First-principles data

Ni$_{2}$SSe (P$\bar{4}$m2)
functional: r2SCAN
N(E) within ~0.4 eV of E$_{F}$: 0.648 states/eV per atom

Ta4SeS11 (Pm), +2% biaxial strain in the (010) plane
functional: LDA
N(E) within ~0.4 eV of E$_{F}$: 0.218 states/eV per atom

NiSn$_{2}$ (Fmmm)
functional: r2SCAN
N(E) within ~0.4 eV of E$_{F}$: 0.423 states/eV per atom

BeCu2SnSe4 (Fmm2)
functional: PBEsol
remark: doubtful: it relaxed to a cell whose proportions differ from the given one's by over 8%
N(E) within ~0.4 eV of E$_{F}$: 0.205 states/eV per atom
total energy with respect to the I$\bar{4}$-ordered phase: 11.40 meV atom⁻¹

Pt$_{2}$Ta$_{2}$SSe$_{7}$ (P3m1)
functional: HSE06+D3(BJ)
N(E) within ~0.4 eV of E$_{F}$: 0.248 states/eV per atom

RuCo$_{2}$Ni$_{2}$Si$_{10}$ (R3m), -3.6% (0001) biaxial strain, out-of-plane dimension fixed
functional: r2SCAN
N(E) within ~0.4 eV of E$_{F}$: 0.223 states/eV per atom
strain energy: 51.19 meV atom⁻¹
mean in-plane normal stress in the tension-positive convention: -19.02 GPa

VMo3Se5Te3 (P3m1)
functional: HSE06
N(E) within ~0.4 eV of E$_{F}$: 0.325 states/eV per atom
spin polarization P close to the Fermi level: 8.73 %
largest local magnetic moment (spin contribution): 1.847 Bohr magnetons

Ag$_{2}$PdAu$_{9}$ (C2/m)
functional: PBEsol
N(E) within ~0.4 eV of E$_{F}$: 0.311 states/eV per atom